Simulation summary

Crystal, Symmetry, Case, Functional, Remark, γ_surf [J/m2]
YScAuAg(110) slab, F-43m, 7.4 Å thick film, r²SCAN, -, 1.14
La2Sb(101) slab, P4/nmm, 8.2 Å thick film, rev-vdW-DF2, doubtful: it includes the strain energy of another functional's geometry, 1.06
MgAgCl3(11-20) slab, R-3, 13.0 Å thick film, PET-MAD-S 1.6 (machine-learned potential), -, 0.25
PrRh2Si2(100) slab, I4/mmm, 4.0 Å thick film, PBEsol+U+SOC, doubtful: it includes the strain energy of another functional's geometry, 1.95
ordered Cd0.8Zn0.2Te(010) slab, Cm, 6.8 Å thick film, rev-vdW-DF2, doubtful: it includes the strain energy of another functional's geometry, 0.35
Cu3Sn, Pm-3m, "(311) surface, 10.3 Å film", r²SCAN+SOC, doubtful: it includes the strain energy of another functional's geometry, 1.08
HfPd3(0001) slab, R-3m, 11.5 Å thick film, HSE, doubtful: it includes the strain energy of another functional's geometry, 1.59
Hf3PTe3(010) slab, P21/m, 7.6 Å thick film, HSE, doubtful: it includes the strain energy of another functional's geometry, 0.95
YAlSi(10-10) slab, P-62m, 12.1 Å thick film, r²SCAN+SOC, -, 1.25
Mo6Ni7(10-11) slab, R-3m, 12.1 Å thick film, GGA-PBEsol, -, 3.08
MoRh3Al2(110) slab, P4/mmm, 6.1 Å thick film, GGA-PBEsol, -, 2.51
CdSnS2(11-20) slab, P63mc, 4.0 Å thick film, DFT-LDA, doubtful: it includes the strain energy of another functional's geometry, 0.40
In3Ga2AsSb4, Imm2, "(100) surface, 8.9 Å film", MACE-MPA-0+D3(BJ) (machine-learned potential), -, 0.60
PdNiAuIn2(11-20) slab, P3m1, 6.5 Å thick film, HISS, doubtful: it includes the strain energy of another functional's geometry, 1.07
MgPt2Al, P4/mmm, "(110) surface, 8.2 Å film", r²SCAN+SOC, doubtful: it includes the strain energy of another functional's geometry, 1.60
Co3PdNi2(11-20) slab, P-6m2, 3.8 Å thick film, vdW-DF2, doubtful: it includes the strain energy of another functional's geometry, 1.49
MgAgCu2(100) slab, I-4m2, 9.6 Å thick film, MACE-MPA-0 (machine-learned potential), -, 0.99
Rh8Ni(110) slab, I4/mmm, 5.6 Å thick film, GGA-PBEsol, -, 2.72
MgPdAu6, Fmmm, "(110) surface, 7.0 Å film", r²SCAN, -, 0.95
Ca3La4(101) slab, I4/mmm, 3.7 Å thick film, r²SCAN, "doubtful: the cells may differ in a second way, such as a distortion that only some of them made, so their differences needn't come from the stated change", 0.67
double perovskite Sr2InNbO6(010) slab, P21/c, 8.6 Å thick film, GGA-PBEsol, -, 1.17
FeCo2B(010) slab, Pnma, 6.5 Å thick film, GGA-PBEsol, -, 3.29
Mg2Ru2Sn(100) slab, P4/mbm, 6.6 Å thick film, GGA-PBEsol, -, 1.64
IrIn3(100) slab, Pnma, 11.2 Å thick film, PET-OMAD-S (machine-learned potential), -, 1.12
Cd4HgS4Te(010) slab, Imm2, 8.5 Å thick film, r²SCAN+D3(BJ)+SOC, doubtful: it includes the strain energy of another functional's geometry, 0.46
TiTaWRu, P4mm, "(110) surface, 17.7 Å film", r²SCAN+rVV10, -, 3.32
Fe3Al, P63/mmc, "(0001) surface, 10.3 Å film", MEAM (force field), -, 1.97
Nb5S2, I4/mmm, "(110) surface, 11.8 Å film", r²SCAN, -, 1.57
AuAg2(100) slab, Immm, 5.7 Å thick film, HSE, doubtful: it includes the strain energy of another functional's geometry, 0.97
ScZr5Ru4(110) slab, P4/mmm, 9.2 Å thick film, GGA-PBEsol, -, 1.92
CaCu3(11-20) slab, R-3m, 6.2 Å thick film, GGA-PBEsol, -, 1.21
Ta3MoAs3P, Cm, "(010) surface, 8.4 Å film", HSE, doubtful: it includes the strain energy of another functional's geometry, 2.55